Simulation summary

We ran PBEsol on Y2OsNiGe4 (#6) and found that its volume is 18.2 Å³/atom. We ran PBEsol on the (010) SrAgBi surface (#62) (9.9 Å film) and found that its surface energy is 0.68 J/m2.